Computed values

| Compound | Space group | System | Functional | Te Bader charge q (ground state) [e] | Change in Te Bader charge relative to the perfect crystal [e] |
|---|---|---|---|---|---|
| zinc-blende CdTe | F-43m | vacancy of Cd next to interstitial H, charge +1, atom: Te with 3 Cd at 2.77 to 2.80 Å, 2.6 Å from the defect | r²SCAN | -0.55 | 0.05 |